First-principles data

According to r2SCAN+rVV10, a lone CO molecule on free-standing monolayer 1H-MoS2 with one Mo and its full shell of six S neighbours removed (chemisorbed) (remark: one such state, which may not be the lowest) has a largest displacement of an atom of the sheet of 0.20 Å, a net spin moment of 0.00 μB, a size of the largest atomic moment that opposes the main one (in its PAW sphere) of 0.52 μB and a size of the largest atomic moment (in its PAW sphere) of 0.56 μB.